DFT results

CuSbTe (C2/m) / r2SCAN+rVV10 / bulk modulus: 26 GPa